## C18H6S3 (space group P2_1)
r²SCAN+SOC results
valence spin splitting: 0.00 meV
conduction spin splitting: 0.00 meV

## Ba2IF3 (space group P-3m1)
r²SCAN+SOC results
valence spin splitting: 0.00 meV
valence spin splitting coefficient α: 0.00 eV Å
conduction spin splitting: 0.00 meV
conduction spin splitting coefficient α: 0.00 eV Å

## RbTlSiSeS2 (space group C2/m)
r²SCAN+SOC results
valence spin splitting: 0.00 meV
valence spin splitting coefficient α: 0.00 eV Å
conduction spin splitting: 0.00 meV
conduction spin splitting coefficient α: 0.00 eV Å

## Na2SrI2Br2 (space group C2/m)
r²SCAN+SOC results
valence spin splitting: 0.00 meV
valence spin splitting coefficient α: 0.00 eV Å
conduction spin splitting: 0.00 meV
conduction spin splitting coefficient α: 0.00 eV Å

## BaTeS3 (space group Pnma)
r²SCAN+SOC results
valence spin splitting: 0.00 meV
valence spin splitting coefficient α: 0.00 eV Å
conduction spin splitting: 0.00 meV
conduction spin splitting coefficient α: 0.00 eV Å

## Cs6CdF8 (space group R-3)
r²SCAN+SOC results
valence spin splitting: 0.00 meV
valence spin splitting coefficient α: 0.00 eV Å
conduction spin splitting: 0.00 meV
conduction spin splitting coefficient α: 0.00 eV Å

## Sr(ClO2)2 (space group Ccce)
r²SCAN+SOC results
valence spin splitting: 0.00 meV
valence spin splitting coefficient α: 0.00 eV Å
conduction spin splitting: 0.00 meV
conduction spin splitting coefficient α: 0.00 eV Å

## Rb4GeS4 (space group P4_2/nmc)
r²SCAN+SOC results
valence spin splitting: 0.00 meV
valence spin splitting coefficient α: 0.00 eV Å
conduction spin splitting: 0.00 meV
conduction spin splitting coefficient α: 0.00 eV Å

## Zr2Br3Cl (space group Pmn2_1)
r²SCAN+SOC results
valence spin splitting: 12 meV
conduction spin splitting: 9 meV

## Ca4GaSb (space group Pnma)
r²SCAN+SOC results
valence spin splitting: 0.00 meV
valence spin splitting coefficient α: 0.00 eV Å
conduction spin splitting: 0.00 meV
conduction spin splitting coefficient α: 0.00 eV Å

## C10H9N3O4 (space group P-1)
r²SCAN+SOC results
valence spin splitting: 0.00 meV
valence spin splitting coefficient α: 0.00 eV Å
conduction spin splitting: 0.00 meV
conduction spin splitting coefficient α: 0.00 eV Å

## C15H16N2S (space group P-1)
r²SCAN+SOC results
valence spin splitting: 0.00 meV
valence spin splitting coefficient α: 0.00 eV Å
conduction spin splitting: 0.00 meV
conduction spin splitting coefficient α: 0.00 eV Å

## Ti2PS10 (space group P2_12_12)
r²SCAN+SOC results
valence spin splitting: 1 meV
conduction spin splitting: 0.00 meV

## Rb2Se (space group Pnma)
r²SCAN+SOC results
valence spin splitting: 0.00 meV
valence spin splitting coefficient α: 0.00 eV Å
conduction spin splitting: 0.00 meV
conduction spin splitting coefficient α: 0.00 eV Å

## K3Ca2PaS6 (space group C2/m)
r²SCAN+SOC results
valence spin splitting: 0.00 meV
valence spin splitting coefficient α: 0.00 eV Å
conduction spin splitting: 0.00 meV
conduction spin splitting coefficient α: 0.00 eV Å

## Sr2AuAs (space group Fm-3m)
r²SCAN+SOC results
valence spin splitting: 0.00 meV
valence spin splitting coefficient α: 0.00 eV Å
conduction spin splitting: 0.00 meV
conduction spin splitting coefficient α: 0.00 eV Å

## Li8PbO6 (space group R-3)
r²SCAN+SOC results
valence spin splitting: 0.00 meV
valence spin splitting coefficient α: 0.00 eV Å
conduction spin splitting: 0.00 meV
conduction spin splitting coefficient α: 0.00 eV Å

## Tl2SnAs2Se6 (space group P-3)
r²SCAN+SOC results
valence spin splitting: 0.00 meV
valence spin splitting coefficient α: 0.00 eV Å
conduction spin splitting: 0.00 meV
conduction spin splitting coefficient α: 0.00 eV Å

## BaCeW2N6 (space group Amm2)
r²SCAN+SOC results
valence spin splitting: 2 meV
conduction spin splitting: 0.00 meV
conduction spin splitting coefficient α: 0.25 eV Å

## Na2LiBe2H7 (space group P-42_1m)
r²SCAN+SOC results
valence spin splitting: 0.00 meV
conduction spin splitting: 0.00 meV

## MgHgBr4 (space group R-3m)
r²SCAN+SOC results
valence spin splitting: 0.00 meV
valence spin splitting coefficient α: 0.00 eV Å
conduction spin splitting: 0.00 meV
conduction spin splitting coefficient α: 0.00 eV Å

## OF2 (space group Pnma)
r²SCAN+SOC results
valence spin splitting: 0.00 meV
valence spin splitting coefficient α: 0.00 eV Å
conduction spin splitting: 0.00 meV
conduction spin splitting coefficient α: 0.00 eV Å

## (NH4)2InF5 (space group C2/c)
r²SCAN+SOC results
valence spin splitting: 0.00 meV
valence spin splitting coefficient α: 0.00 eV Å
conduction spin splitting: 0.00 meV
conduction spin splitting coefficient α: 0.00 eV Å

## Ac3AuO6 (space group P2/m)
r²SCAN+SOC results
valence spin splitting: 0.00 meV
valence spin splitting coefficient α: 0.00 eV Å
conduction spin splitting: 0.00 meV
conduction spin splitting coefficient α: 0.00 eV Å

## CH3O3PSn (space group P2_1/c)
r²SCAN+SOC results
valence spin splitting: 0.00 meV
valence spin splitting coefficient α: 0.00 eV Å
conduction spin splitting: 0.00 meV
conduction spin splitting coefficient α: 0.00 eV Å

## Ra(H2PO2)2 (space group Ccce)
r²SCAN+SOC results
valence spin splitting: 0.00 meV
valence spin splitting coefficient α: 0.00 eV Å
conduction spin splitting: 0.00 meV
conduction spin splitting coefficient α: 0.00 eV Å

## Ba(OH)Br·4H2O (space group P-1)
r²SCAN+SOC results
valence spin splitting: 0.00 meV
valence spin splitting coefficient α: 0.00 eV Å
conduction spin splitting: 0.00 meV
conduction spin splitting coefficient α: 0.00 eV Å

## C20H24N2 (space group P-1)
r²SCAN+SOC results
valence spin splitting: 0.00 meV
valence spin splitting coefficient α: 0.00 eV Å
conduction spin splitting: 0.00 meV
conduction spin splitting coefficient α: 0.00 eV Å

## K4TiS4 (space group P4_2/nmc)
r²SCAN+SOC results
valence spin splitting: 0.00 meV
valence spin splitting coefficient α: 0.00 eV Å
conduction spin splitting: 0.00 meV
conduction spin splitting coefficient α: 0.00 eV Å

## C18H17ClFNOS (space group P2_1)
r²SCAN+SOC results
valence spin splitting: 0.00 meV
conduction spin splitting: 0.00 meV

## C6H5N5 (space group P-1)
r²SCAN+SOC results
valence spin splitting: 0.00 meV
valence spin splitting coefficient α: 0.00 eV Å
conduction spin splitting: 0.00 meV
conduction spin splitting coefficient α: 0.00 eV Å